Calculated properties

formula, symmetry, method, magnetization M [μB/atom]
BiOI, "P4/nmm, #129", DFT (PBE), 0.00
niobium aluminum carbide (Nb2AlC), "R-3m, #166", r2SCAN+rVV10, 0.00
YOI, "P4/nmm, #129", r2SCAN+D4, 0.00
UAuAl, Pnma, r2SCAN meta-GGA, 0.00
tantalum rhenium carbide (Ta3Re2C3), "I4/mmm, #139", DFT (PBE), 0.00
calcium antimonide (Ca2Sb), "I4/mmm, #139", DFT (PBE), 0.00
NaLiBa2F6, Fm-3m, DFT (PBEsol), 0.00
Fe3CoAs2, P-4m2, r2SCAN meta-GGA, 0.00